Calculated properties

Calculations on interstitial O in amorphous In-Ga-Zn oxide (In:Ga:Zn = 5:1:6) (at a site where it rests at charge 0 as a peroxide ion, with O bonded to In at 2.24 Å, In at 2.31 Å, Zn at 2.42 Å, and O bonded to In at 2.20 Å, In at 2.31 Å, In at 2.35 Å) with DFT (r2SCAN) (remark: a learned potential made the glass; not checked against measurements, and a related check on crystals missed; one site in one model) yield a transition level above valence band (0/-2) of 0.57 eV.

In experiments on CdSe (P63mc), the defect level above the valence band is 120 meV (for P, acceptor). Calculations on phosphorus on the selenium site (PSe) in wurtzite CdSe (P6_3mc) with r²SCAN+rVV10 with HSE06 band edges + a polaron self-interaction correction (remark: spin-orbit coupling matters here, and is left out; may be too deep; this method missed its lab check) yield a transition level above valence band (0/-1) of 0.55 eV and a transition level below conduction band (0/-1) of 1.03 eV.

Calculations on indium on the germanium site (InGe) in orthorhombic GeSe with hybrid DFT (HSE06) (remark: may be too deep; a charge may not be stable; a less sure level; not checked against measurements) yield a transition level above valence band (+1/0) of 0.30 eV and a transition level below conduction band (+1/0) of 1.07 eV.

Calculations on tungsten at an interstitial site (W_i) in monoclinic Ga2O3 with DD-RSH-CAM (remark: a lower state may be missing; spin-orbit coupling matters here, and is left out; less sure for a partly filled d or f shell; a charge may not be stable; the host's gap may be too wide; this method missed its lab check) yield a transition level above valence band (+4/+3) of 4.34 eV, a transition level below conduction band (+4/+3) of 1.41 eV, a transition level above valence band (+3/+2) of 4.38 eV and a transition level below conduction band (+3/+2) of 1.36 eV.

With r²SCAN with HSE06 band edges + a polaron self-interaction correction, we obtain for gadolinium on the zirconium site (GdZr) in polar orthorhombic ZrO2 (remark: the carriers may be the host's own; a charge may not be stable; the host's gap may be too narrow; the carriers probably lie mostly on the host's atoms; this method missed its lab check; 4f levels left out) a transition level above valence band (+1/0) of 0.61 eV and a transition level below conduction band (+1/0) of 4.89 eV.

Experimentally, SiC (4H, P63mc) has a defect level above the valence band of 0.75 eV (for Er, donor, DLTS). Calculations on erbium on the silicon site (ErSi) in 4H-SiC (substitutional site 2a, coordination number 4 with C ligands, mean bond length at the site 1.88 Å) with hybrid DFT (HSE06) (remark: the host's gap may be too narrow; not checked against measurements; 4f levels left out) yield a transition level above valence band (+1/0) of 0.22 eV, a transition level below conduction band (+1/0) of 2.92 eV, a transition level above valence band (0/-1) of 0.71 eV and a transition level below conduction band (0/-1) of 2.43 eV.

Calculations on hafnium on the arsenic site (HfAs) in α-As2Te3 (C2/m) (at the 4i position with 6 Te nearest neighbours at 2.87 Å on average) with DD-RSH-CAM + a hydrogenic model with r²SCAN's band mass (remark: spin-orbit coupling matters here, and is left out; less sure for a partly filled d or f shell; this method missed its lab check) yield a transition level above valence band (+1/0) of 0.61 eV and a transition level below conduction band (+1/0) of 0.00 eV.

With r²SCAN with HSE06 band edges, we obtain for carbon on the zirconium site (CZr) in HfZrO4 (P2_1) (alloy with an ordered atomic arrangement) (remark: the carriers may be the host's own; a charge may not be stable; the host's gap may be too narrow; the carriers probably lie mostly on the host's atoms) a transition level above valence band (+4/+3) of 0.62 eV and a transition level below conduction band (+4/+3) of 5.08 eV.

With r²SCAN with HSE06 band edges, we obtain for Ag on Si's site in zinc-blende GeSi (F-43m) (remark: less sure for a partly filled d or f shell) a transition level above valence band (0/-1) of 0.66 eV and a transition level below conduction band (0/-1) of 0.43 eV.

Calculations on chromium at an interstitial site (Cr_i) in α-Al2O3 (R-3c) with r²SCAN with HSE06 band edges (remark: a lower state may be missing; the guest may have taken a host atom's site; less sure for a partly filled d or f shell; an unsure finite-size correction; the host's gap may be too narrow) yield a transition level above valence band (+3/+2) of 3.87 eV and a transition level below conduction band (+3/+2) of 4.24 eV.

With hybrid DFT (HSE06), we obtain for the lanthanum vacancy (VLa) in hexagonal La2O3 (total magnetic moment 0 μB for q = -1 and 1 μB for q = -2, metastable configuration at q = -2) (remark: one charge is never the lowest (negative U)) a transition level above valence band (-1/-2) of 2.13 eV and a transition level below conduction band (-1/-2) of 3.11 eV.

With r²SCAN with HSE06 band edges, we obtain for platinum on the aluminum site (PtAl) in GaAl7N8 (Cm) (ordered alloy, Wyckoff position 2a, coordinated by 4 N at an average distance of 1.90 Å) (remark: spin-orbit coupling matters here, and is left out; less sure for a partly filled d or f shell; the host's gap may be too narrow) a transition level above valence band (+2/+1) of 0.71 eV, a transition level below conduction band (+2/+1) of 4.52 eV, a transition level above valence band (+1/0) of 1.66 eV, a transition level below conduction band (+1/0) of 3.57 eV, a transition level above valence band (0/-1) of 2.92 eV and a transition level below conduction band (0/-1) of 2.31 eV.